DFT results

* interstitial H near the interface of Al2SiO5 on GaN(0001), 5.1 Å into the GaN from interface 2, the N face, (000-1), of GaN against Al2SiO5, bonded to 1 Ga + 1 N at charge +1, bonded to 3 Ga at charge -1: DFT-r2SCAN (remark: one site in one model; one charge is only metastable; the same calculation in HSE06 missed its lab check) E(+1/0) − EV, with EV of GaN 2.97 eV
* an N vacancy near the interface of Si3N4 on the polar faces of GaN, 4.0 Å into the amorphous Si3N4 from interface 2, the N face, (000-1), of GaN against Si3N4, at a site bonded to 3 Si: DFT-HSE06 (remark: one site in one model; a metastable level; not converged with the cell's size; this method missed its lab check) E(+3/+2) − EV, with EV of GaN 2.42 eV, trap level (+3/+2) below EC of GaN 0.79 eV, +3/+2 trap level above the valence band edge of amorphous Si₃N₄ 2.02 eV, trap depth below the conduction band of amorphous Si₃N₄, +3/+2 transition 2.42 eV
* O-vacancy defect near the interface between Al₂O₃ and GaN(0001), a-Al₂O₃/GaN(0001) Ga-face, interface 1, 2.7 Å into the a-Al₂O₃, site bonded to 3 Al: TASK (remark: one site in one model; one charge is only metastable; includes a wider rearrangement of the stack; the carrier is trapped on other atoms nearby; not converged with the cell's size; a lower structure may be missing; the same calculation in HSE06 missed its lab check) E(+2/+1) − EV, with EV of GaN 3.45 eV
* an O vacancy near the interface of SiO2 on the polar faces of GaN, 4.8 Å into the amorphous SiO2 from interface 2, the N face, (000-1), of GaN against SiO2, at a site bonded to 2 Si: DFT-HSE06 (remark: one site in one model; a metastable level; a nearby site is lower; a lower state of another sort isn't counted; this method missed its lab check) E(+2/+1) − EV, with EV of GaN 1.45 eV, trap level (+2/+1) below EC of GaN 1.76 eV, +2/+1 trap level above the valence band edge of amorphous SiO₂ 2.48 eV, trap depth below the conduction band of amorphous SiO₂, +2/+1 transition 4.99 eV
* N vacancy near the interface of Al₀.₂₅Ga₀.₇₅N strained in-plane to the GaN(0001) lattice, interface 2: N-polar GaN(0001̄) against Al₀.₂₅Ga₀.₇₅N, site 6.2 Å into GaN with 4 Ga neighbours: TASK (remark: one site in one model; a metastable level in HSE06; the same calculation in HSE06 missed its lab check) E(+3/+2) − EV, with EV of GaN 0.06 eV